With PBEsol, we obtain for MoPt2Ni (space group P4/mmm) a ΔEf of -0.09 eV/atom.
Calculations on Pd3Mo (space group P6_3/mmc) with HSE06 (remark: doubtful: it includes the strain energy of another functional's geometry) yield a ΔEf of -0.02 eV/atom.